First-principles data

With DFT (LDA), we obtain for Hf$_{4}$Zr$_{2}$CN$_{5}$ (C2/m, monoclinic) an electronic DOS in a window of about ±0.4 eV centered on the Fermi energy of 0.285 states/eV per atom.
With DFT-PBEsol, we obtain for Na$_{2}$Li$_{2}$HfO$_{4}$ (001) (C2/m, monoclinic) (6.1 Å film) (remark: doubtful: two programs disagree under PBEsol) an electron affinity (EA) of 1.16 eV.
Calculations on Y4GeBiTe2 (P2/m) with BEEF-vdW yield an E$_{form}$ of -1.15 eV per atom.
With DFT-PBEsol, we obtain for Ta$_{2}$MoO$_{6}$ (P4$_{2}$/mnm, tetragonal) a wavenumber of the lowest-lying optical phonon at the Brillouin zone centre (negative if imaginary) of 67.33 1/cm.
With vdW-DF-cx, we obtain for AlTe (C2/m) a computed minimum vertical band gap of 1.709 eV.
With DFT (r2SCAN), we obtain for La$_{2}$PdCu (Amm2, orthorhombic) a cell volume per atom of 25.5 Å3/atom.
Calculations on hafnium replacing zirconium in Zr$_{2}$MoFe$_{3}$ (R-3m, rhombohedral) (1 in 12) with SevenNet-l3i5 (machine-learned potential) yield a ΔE$_{sub}$ of -0.19 eV.
With DFT-PBEsol, we obtain for Mn$_{2}$FeB$_{2}$ (101) (P4/mbm, tetragonal) (5.1 Å film) a γ$_{surf}$ of 3.51 J m-2.